1. 3C-SiC (F-43m), Mg on Si's site, 3C polytype, charge -1, spin 1/2, about C3v symmetry, nucleus: Si with 4 C at 1.88 to 1.89 Å, 4.59 Å from the atom with the most spin, mean of 3 alike: hybrid DFT (HSE06) (remark: the isotropic part lacks core polarization) ²⁹Si HFC Axx (principal value of smallest magnitude) -0.85 MHz, middle principal silicon-29 HFC value by magnitude -1.12 MHz, largest-magnitude principal component of A(²⁹Si) -4.90 MHz
2. P on Ge's site with added H near the interface of pseudomorphic Si0.5Ge0.5 on Si(001), 3.5 Å into the Si0.5Ge0.5 from interface 1: DFT (r2SCAN) (remark: one site in one model; the passivant doesn't stay bonded at the defect; this method missed its lab check) equilibrium Si-H bond length, charge state 0 1.583 Å, silicon–hydrogen harmonic stretching wavenumber, charge state 0 1571 1/cm, anharmonic ν(Si-H), q = 0 1460 1/cm, harmonic Si–²H stretching frequency, charge state 0 1130 1/cm, anharmonic Si-D LVM wavenumber, q = 0 1072 1/cm
3. interstitial H in amorphous In-Ga oxide (In:Ga = 1:2), mean over samples, Fermi level at the conduction band minimum, against ½H2: hybrid DFT (HSE06) (remark: a learned potential made the glass; the activation energy is too high, to judge by measurements) formation energy of the most stable site plus percolation barrier for migration, charge +1 0.49 eV
4. gas-phase oxidative addition CuCp + CH3CH2I → Cu(C2H5)CpI: transition-state theory with Eckart tunneling on r2SCAN-D4//ωB97X-D3(BJ) (remark: the same calculation in ωB97M-V missed its lab check on rates; overstated, as the saddle lies below the reactants; may be far slower at low pressure; backside and radical paths weren't searched) log10 k at 100 °C (high-pressure limit, k in cm³ molecule⁻¹ s⁻¹) -9.6, log10 k at 200 °C (high-pressure limit, k in cm³ molecule⁻¹ s⁻¹) -9.5, log10 k at 300 °C (high-pressure limit, k in cm³ molecule⁻¹ s⁻¹) -9.5, log10 k at 400 °C (high-pressure limit, k in cm³ molecule⁻¹ s⁻¹) -9.5
5. bilayer of a-Al2O3 on top of a-InGaZn4O7, Al atom (bonded to 5 O at 1.80 to 1.98 Å; 2.0 Å from the defect's centre; at the interface) at an O vacancy (charge +2; 0.1 Å into the amorphous Al2O3 from the interface) in a stack: PBEsol ΔSCF on HSE06 geometries (remark: atoms' shifts narrowly missed their lab check; one small model of the interface; includes a wider rearrangement of the stack; the frozen core made Al's shifts 12% off in test molecules) ΔEB(Al 2p) referenced to the average line position inside the a-Al2O3 layer without the defect 0.88 eV, Al 2p initial-state shift with respect to the average binding energy in the interior of the amorphous Al2O3 without the defect 1.22 eV, final-state shift ΔEFS(Al 2p) vs. the mean line inside a-Al2O3 without the defect -0.34 eV
6. bare (100)-oriented silicon surface with asymmetric dimers in a primitive (2×2) pattern, Cl atom (in Cl3Si; bonded to Si; one of 3 alike) of the adsorbed product of the step SiCl3* → SiCl2* + Cl* (earlier: Si2Cl6 dissociates at its bond to SiCl3; SiCl3 = trichlorosilyl), coverage 0.85 per nm²: r2SCAN on r2SCAN+rVV10 geometries (remark: the product may have lower forms) initial-state Bader charge of Cl (no core hole) -0.75 e, Bader charge on core-ionised Cl, counting the hole's positive charge -0.02 e, adsorbate Bader electron gain in the core-hole state (overstates charge transfer) 0.38, full span of initial-state Cl 2p3/2 XPS shifts within the set of like atoms (highest − lowest) 0.14 eV
7. amorphous In-Ga-Zn oxide (In:Ga:Zn = 5:1:6), H on metal at interstitial H (charge -1): LAK on r2SCAN geometries (remark: such values missed their lab check, which had only other elements; a learned potential made the glass; some sites include a lasting rearrangement of the glass; most sites probably have a lower form) mean abs(C_Q) for ²H over 28 sites 0.053 MHz, lower end of the range of ²H C_Q magnitudes at 28 sites 0.015 MHz, largest ²H NMR quadrupolar coupling magnitude C_Q in a set of 28 sites 0.077 MHz, 1σ variation over 28 sites in the unsigned ²H NMR quadrupolar coupling C_Q 0.015 MHz, size of the quadrupole coupling C_Q of ²H, mean over the 3 sites where it's bonded to 2 In 0.067 MHz, mean absolute value of C_Q(H-2) over the 8 sites bonded to 1 In plus 1 Zn 0.055 MHz
8. gaseous GaCl2(NC4H8), name: dichloro(pyrrolidino)gallium: G0W0@ωB97X-D3(BJ)//ωB97X-D3(BJ) EB of occupied level 1 (numbered from the HOMO, degenerate levels grouped) 9.0 eV
9. non-crystalline InGaZnO4, In atom (with a share of the trapped electrons; neighbours O at 2.07, 2.20, 2.24 and 2.31 Å; H at 2.30 Å; nearest metal In at 2.80 Å; 1.95 Å from the defect) at an O vacancy with one H 2.3 Å away (charge -1; as H on metal; the missing O was bonded to 3 In and 1 Ga; the metals nearest to the vacant site are In at 1.9 Å, In at 1.9 Å, Ga at 2.1 Å, In at 2.6 Å and Ga at 3.6 Å): DFT (r2SCAN) (remark: a learned potential made the glass; it may ionize in a larger cell; metals trap two of the electrons, and in HSE06 such forms are almost never as stable as charge +1) change in atomic-sphere s occupancy Δns (same atom, with the defect minus without) 0.09
10. alpha-quartz SiO2 (P3221), S on O's site next to interstitial O, charge +1, spin 1/2, about C1 symmetry, nucleus: Si with 3 O at 1.57 to 1.59 Å and 1 S at 2.17 Å, 2.17 Å from the atom with the most spin: hybrid DFT (HSE06) (remark: the isotropic part lacks core polarization) Fermi-contact hyperfine coupling a for silicon-29 17.7 MHz, axial spin-dipolar term b of the ²⁹Si A-tensor (A∥ = a_iso + 2b) 0.47 MHz
11. non-crystalline In–Ga–Zn oxide with [In]:[Ga]:[Zn] = 1:3:6, O atom (bonded to 4 Zn at 1.97 to 2.07 Å), defect-free, quenched sample 7: r2SCAN with semicore states (remark: such values missed their lab check; a learned potential made the glass) ¹⁷O QCC (C_Q) 1.97 MHz
12. the first transition state in the aqueous cleavage of the Zn-Te bond of Zn(OH)(H2O)2-TeH (a cluster model of ZnTe) by HF, 3 further explicit waters, etchant at 1 mol/L, a path on which the metal first binds the new group; at this point: Zn-F forms: ωB97M-V/SMD//B3LYP-D4 Wiberg bond order between the central Zn and the leaving Te 0.35, IAO-derived charge of the zinc center 1.46 e, charge of the departing Te atom in the intrinsic atomic orbital basis -0.72 e, forming-bond Zn–F Wiberg index 0.05